{"compound": "YbMg2Bi2", "space_group": "No. 164", "system": "+2.4% biaxial strain in the (0001) plane", "method": "GGA-PBE", "remark": "without LO-TO splitting", "ω_max(Γ) [cm-1]": 211}
{"compound": "ordered HfSn0.5Si0.5O4", "space_group": "No. 2", "system": "+0.5% biaxial strain in the (010) plane", "method": "HSE06@PBE", "theoretical E_gap [eV]": 4.80}
{"compound": "MnFePtPd9", "space_group": "No. 156", "method": "GGA-PBEsol", "formation energy [eV atom⁻¹]": -0.10}
{"compound": "SrGdCu10", "space_group": "P6/mmm", "method": "r2SCAN meta-GGA", "N(E) within ~0.4 eV of E_F [states/eV per atom]": 0.449, "spin polarization near E_F [%]": 3.71, "highest spin moment of any atom [Bohr magnetons]": 6.848}
{"compound": "ordered In0.75Al0.25P", "space_group": "No. 8", "system": "on the lattice of Ga3AlP4", "method": "GGA-PBEsol", "hole conductivity effective mass (directional harmonic mean) [mₑ]": 0.261}
{"compound": "ordered TiS1.5Se0.5", "system": "freestanding sheet, +1% uniaxial strain along a shortest lattice vector", "method": "GFN1-xTB (tight binding)", "theoretical min. direct gap [eV]": 0.590}
{"compound": "Li2AuBi", "space_group": "No. 216", "method": "WC", "N(E) within ~0.2 eV of E_F [states/eV per atom]": 0.124}
{"compound": "TaReS3Se", "space_group": "No. 156", "method": "MACE-MPA-0 (machine-learned potential)", "remark": "doubtful: it includes the strain energy of another functional's geometry", "formation energy [eV atom⁻¹]": -0.60}
{"compound": "ordered W0.5Mo0.5S1.75Se0.25", "space_group": "No. 156", "system": "+2% biaxial strain in the (0001) plane", "method": "HSE06@PBE", "theoretical min. direct gap [eV]": 1.342}
{"compound": "antiperovskite ZnCNi3", "system": "on the lattice of MgCNi3", "method": "GGA-PBEsol", "N(E) within ~0.2 eV of E_F [states/eV per atom]": 0.841, "highest spin moment of any atom [Bohr magnetons]": 0.000}
{"compound": "BaPbF6", "space_group": "No. 166", "method": "HSE06 hybrid DFT", "theoretical min. direct gap [eV]": 5.030}
{"compound": "Sc3V3N8", "space_group": "No. 174", "method": "PET-OMat-S (machine-learned potential)", "polycrystalline shear modulus in the Voigt-Reuss-Hill approximation [GPa]": 20.13, "VRH-averaged elastic modulus E [GPa]": 57.30, "elastic stiffness c11 [GPa]": 138.0, "elastic stiffness c12 [GPa]": 119.6, "elastic stiffness c13 [GPa]": 98.05, "elastic stiffness c33 [GPa]": 229.0}
{"compound": "SrEu2C18", "space_group": "No. 123", "method": "PBE+U", "highest spin moment of any atom [Bohr magnetons]": 6.680}
{"compound": "SnPtS4", "space_group": "No. 10", "system": "+2% biaxial strain in the (100) plane", "method": "GW (G0W0 from PBE)", "theoretical min. direct gap [eV]": 1.538}
{"compound": "KYHf2O6", "space_group": "No. 123", "method": "HSE06@PBE", "theoretical E_gap [eV]": 4.89}
{"compound": "HfTi2Ni2Si3", "space_group": "No. 6", "method": "LAK", "atomic volume [A^3/atom]": 14.9}